| formula | theory | remark | stretched Hf-C bond length in the TS geometry (bond breaking) [Å] | C-H separation at the saddle point for the nascent bond [Å] | transition-state imaginary-mode wavenumber with immobile slab atoms, sign dropped [cm-1] | net Bader charge of the adsorbate at the transition state [e] | change in forward activation energy on including zero-point energy [eV] |
|---|---|---|---|---|---|---|---|
| step Hf(CH3)* + H* → Hf* + CH4* on Si-terminated HfSi(210) with axes ordered b < c < a | rev-vdW-DF2 | the saddle is only one stage's, and another may be higher; DFT didn't follow the whole path | 2.27 | 1.48 | 1132 | 0.48 | -0.02 |